First-principles data

Compound & Symmetry & Case & Theory & Ionization energy [eV] \\
\hline
barium phosphide & Ia$\bar{3}$ & (111) surface plane, terminated by 3 Ba over 3 Ba and 3 Ba, from the bulk band edges & HSE06 & 2.68 \\
AlBa$_2$InSe$_5$ & Cmc2$_1$ & (130) surface plane, terminated by 2 Se over 2 Se, from the bulk band edges & r²SCAN+rVV10 & 5.60 \\
Ag$_2$Se$_4$Sn$_3$ & C2/m & (110) surface plane, terminated by Sn over AgSe, from the bulk band edges & r²SCAN+rVV10 & 4.65 \\
MnAlSi & I4mm & (001) surface, ending in Si over Mn, from the bulk band edges & HSE06 & 5.78 \\
C3H3F3NNaO3S & Pnma & (100) surface, ending in HF over 2 F, from the bulk band edges & r²SCAN+rVV10 & 6.70 \\
Hg2GeSiP4 & I-4 & (110) surface, ending in P over HgSi, from the bulk band edges & HSE06 & 5.49 \\
Ba$_2$Cu$_2$O$_3$ & C2/m & (111) surface plane, terminated by O over Cu, from the bulk band edges & HSE06 & 4.66 \\
Ga7AlP8 & F-43m & (110) surface, ending in Ga3AlP4 over Ga4P4, from the bulk band edges & HSE06 & 5.80 \\